Simulation summary

Within DFT-r2SCAN, magnesium vanadium oxide (MgVO$_{3}$) (Cmcm, orthorhombic) (+2.4% biaxial strain in the (100) plane, other dimensions held) is found to have a computed band gap of 1.77 eV.
SiTe$_{2}$ (P2$_{1}$/c, monoclinic) was studied in M11, where its computed band gap equals 5.67 eV.